Computed values

When Pm-3m Pd3Sn(110) on C2 BaTi2O5(10-1) is calculated with r²SCAN+rVV10 (remark: this method failed a lab check: work of separation), the interface separation energy is 1.26 J m-2.
We ran DFT (r2SCAN) on Cl as an interstitial at the interface of SiO2 on Si(110), abrupt model (1.59×10¹⁴ per cm²) (remark: another sort of site lies lower; a nearly equal site gives another shift; a lone dopant may differ; an idealized interface; this method failed its lab check) and found that its segregation energy relative to bulk silicon is -2.12 eV and its electron potential energy step due to the dopant, SiO2 side minus Si side is 0.27 eV.
When a film of crystalline TaTc on a-Al2O3 is calculated with r²SCAN with HSE06 band edges (remark: a learned potential made the glass; doubtful), the hole injection barrier is 4.005 eV.
When PrCd(111) covered by MnPt(101) is calculated with r²SCAN+rVV10, the interface separation energy is 2.72 J m-2, the shortest nearest-neighbor distance across the interface is 2.78 Å and the Φ(MnPt) − Φ(PrCd) is 1.35 eV.
When single-layer HfS2 supported on Cd(0001) is calculated with r²SCAN+rVV10 with HSE06 band edges (remark: this method failed a lab check: a barrier's change between two contacts, against spectra), the electron injection barrier is 0.234 eV and the hole injection barrier is 1.819 eV.
When a Ca2Ge(100)/Ba3V2O8(0001) junction is calculated with r²SCAN+rVV10 with HSE06 band edges, the band offset VBM(Ca2Ge) − VBM(Ba3V2O8) is 4.94 eV and the band offset CBM(Ca2Ge) − CBM(Ba3V2O8) is 0.29 eV.
We ran DFT (r2SCAN) on Te substituting for Si at the NiSi2(001)/Si(001) interface (1.69×10¹⁴ per cm²) (remark: a lone dopant may differ; an idealized interface; this method failed its lab check) and found that its segregation energy E_seg from the NiSi2 interior is -1.23 eV.
When Pm-3m HoRh(110) on P42/mnm SnO2(110) is calculated with r²SCAN+rVV10 (remark: this method failed a lab check: work of separation), the interface separation energy is 3.03 J m-2.
We ran r²SCAN+rVV10 on NiAl(110)/Ti-terminated CaTiO3(010) (orthorhombic perovskite structure) and found that its vertical distance across the interface is 2.14 Å.
We ran r²SCAN+rVV10 with HSE06 band edges on a Gd3NbO7(010)/MnS(100) junction (remark: 4f levels left out) and found that its band offset VBM(Gd3NbO7) − VBM(MnS) is -1.04 eV and its band offset CBM(Gd3NbO7) − CBM(MnS) is 0.40 eV.
When a Gd2Sn2O7(110)/Si(110) junction is calculated with r²SCAN+rVV10 with HSE06 band edges (remark: 4f levels left out), the band offset VBM(Gd2Sn2O7) − VBM(Si) is -2.35 eV and the band offset CBM(Gd2Sn2O7) − CBM(Si) is 1.09 eV.
When GaN with an a-La0.9Sr0.1O1.45 overlayer is calculated with r²SCAN with hybrid band edges (remark: a learned potential made the glass), the valence band offset (barrier for holes) is -0.02 eV.